Calculated properties

compound, space group, theory, result
Ti2CF2 MXene, -, r²SCAN+rVV10, flat-surface absorptance averaged over the solar spectrum 46 %; quasi-static Q_LSPR (−ε_1/ε_2) at 633 nm 0.00; reflectivity R(λ = 633 nm) 48 %; absolute reflectance anisotropy between polarizations at 633 nm 5 points
In2ZnLi2, R-3m, DFT-r2SCAN, "flat-surface absorptance averaged over the solar spectrum 27 %; quasi-static Q_LSPR (−ε_1/ε_2) at 300 nm 2.13; reflectivity R(λ = 300 nm) 78 %; visible light transmittance of a film 10 nm thick 16 %; absolute reflectance anisotropy between polarizations at 300 nm 0 points; ω_p,mid/ω_p,max (principal values) 1"
Nb5N7, Immm, DFT-r2SCAN, flat-surface absorptance averaged over the solar spectrum 54 %; visible light transmittance of a film 200 nm thick 1 %
ZnBaSb2, I4/mmm, r²SCAN+rVV10, "flat-surface absorptance averaged over the solar spectrum 54 %; quasi-static Q_LSPR (−ε_1/ε_2) at 633 nm 0.00; reflectivity R(λ = 633 nm) 27 %; visible light transmittance of a film 10 nm thick 51 %; absolute reflectance anisotropy between polarizations at 633 nm 11 points; ω_p,mid/ω_p,max (principal values) 1"
Rh6Sc2P, Fm-3m, DFT-r2SCAN, flat-surface absorptance averaged over the solar spectrum 42 %; quasi-static Q_LSPR (−ε_1/ε_2) at 450 nm 0.00; reflectivity R(λ = 450 nm) 50 %; absolute reflectance anisotropy between polarizations at 450 nm 0 points
thorium monotelluride, Fm-3m, r²SCAN+rVV10, flat-surface absorptance averaged over the solar spectrum 38 %; quasi-static Q_LSPR (−ε_1/ε_2) at 532 nm 0.00; reflectivity R(λ = 532 nm) 32 %; visible light transmittance of a film 10 nm thick 58 %
TaPbS2, P63/mmc, DFT-r2SCAN, flat-surface absorptance averaged over the solar spectrum 51 %; quasi-static Q_LSPR (−ε_1/ε_2) at 633 nm 0.00; reflectivity R(λ = 633 nm) 37 %; visible light transmittance of a film 10 nm thick 44 %
Pt3Ge2, Cmcm, DFT-r2SCAN, flat-surface absorptance averaged over the solar spectrum 41 %; quasi-static Q_LSPR (−ε_1/ε_2) at 633 nm 0.15; reflectivity R(λ = 633 nm) 57 %; visible light transmittance of a film 10 nm thick 27 %
BaNi2P2, I4/mmm, DFT-r2SCAN, "flat-surface absorptance averaged over the solar spectrum 47 %; quasi-static Q_LSPR (−ε_1/ε_2) at 532 nm 0.00; reflectivity R(λ = 532 nm) 30 %; visible light transmittance of a film 10 nm thick 53 %; absolute reflectance anisotropy between polarizations at 532 nm 26 points; ω_p,mid/ω_p,max (principal values) 1"
CaZn, Cmcm, DFT-r2SCAN, flat-surface absorptance averaged over the solar spectrum 25 %; quasi-static Q_LSPR (−ε_1/ε_2) at 250 nm 0.00; reflectivity R(λ = 250 nm) 24 %; visible light transmittance of a film 10 nm thick 48 %
Heusler AlNi2Sc, -, DFT-r2SCAN, flat-surface absorptance averaged over the solar spectrum 41 %; quasi-static Q_LSPR (−ε_1/ε_2) at 800 nm 1.23; reflectivity R(λ = 800 nm) 72 %; visible light transmittance of a film 10 nm thick 37 %
tetragonal Ni2BaAs2, I4/mmm, DFT-r2SCAN, "flat-surface absorptance averaged over the solar spectrum 49 %; quasi-static Q_LSPR (−ε_1/ε_2) at 633 nm 0.00; reflectivity R(λ = 633 nm) 40 %; visible light transmittance of a film 10 nm thick 48 %; absolute reflectance anisotropy between polarizations at 633 nm 7 points; ω_p,mid/ω_p,max (principal values) 1"